DFT results

freestanding anatase (I41/amd) TiO2 (001) slab with 4 cation layers, unpassivated | HSE06 on r2SCAN+rVV10 geometries (remark: not checked against measurements; these methods wrongly put other TiO2 phases below rutile) | energy relative to the bulk rutile (P42/mnm) phase: 396.2 meV per cation | energy of the crystal that it was cut from relative to the bulk rutile (P42/mnm) phase: -91.7 meV per cation